With PBE, we obtain for TaNiAl2 (#119) a lattice constant a of 3.808 Å, a lattice constant c of 8.167 Å, a density of 8.235 g/cm³, a mean distance to the nearest neighbour of 2.692 Å, a shortest distance from Ta to its first shell of neighbours of 2.692 Å and a longest distance from Ta to its first shell of neighbours of 2.792 Å.